DFT results

We ran r2SCAN meta-GGA on a Si dangling bond (backed by three Si) with added O near the interface of HfO2 on Si(001) (0.6 Å into the Si from interface 1, the upper (001) face of Si against HfO2) (remark: one site in one model; the site was built around H, so may be tight; a lower structure may be missing; the passivant also bonds to other atoms; not checked against measurements) and found that its binding energy with respect to atomic O (positive = exothermic binding), q = -1 → -1 is 6.61 eV, its O binding energy with respect to the isolated atom, Fermi energy at the valence-band edge of Si (positive if binding is favourable) is 5.98 eV, its O binding energy with respect to the isolated atom, Fermi energy at the centre of the Si band gap (positive if binding is favourable) is 6.36 eV and its oxygen binding energy referenced to the free atom for a Fermi level at the silicon conduction band edge (positive when bound) is 6.61 eV.
We ran HISS on a regular Si-Si bond with added O near the interface of SiO2 on Si(001) (model 3) (1.6 Å into the Si from interface 1) (remark: one site in one model; the defect moves or rebonds away from this site; not checked against measurements) and found that its binding energy with respect to atomic O (positive = exothermic binding), q = +2 → +2 is 7.47 eV.
When a Si dangling bond (backed by two Ge and one O) with added O near the interface of HfO2/SiO2 on Si0.75Ge0.25(001) strained to Si (0.4 Å into the Si0.75Ge0.25 from interface 4, the lower (001) face of Si0.75Ge0.25 against SiO2) is calculated with HISS (remark: one site in one model; the site was built around H, so may be tight; a lower structure may be missing; not checked against measurements), the binding energy with respect to atomic O (positive = exothermic binding), q = +1 → +1 is 5.32 eV and the binding energy with respect to atomic O (positive = exothermic binding), q = 0 → 0 is 5.46 eV.
When a Si dangling bond (backed by three N) with added O near the interface of SiO2 on Si3N4 (2.0 Å into the amorphous Si3N4 from interface 1) is calculated with HISS (remark: one site in one model; the site was built around H, so may be tight; a lower structure may be missing; the defect moves or rebonds away from this site; not checked against measurements), the binding energy with respect to atomic O (positive = exothermic binding), q = 0 → 0 is 5.50 eV, the binding energy with respect to atomic O (positive = exothermic binding), q = -1 → -1 is 7.34 eV, the energy required to remove the O atom to a free atom, with the Fermi level at the VBM of amorphous Si$_3$N$_4$ is 3.98 eV, the binding energy of O relative to a free O atom (positive if bound), Fermi level at midgap of amorphous Si$_3$N$_4$ is 6.56 eV and the E$_{bind}$ of O (isolated-atom reference, positive = stable against loss of the atom), E$_F$ at the amorphous Si$_3$N$_4$ CBM is 7.34 eV.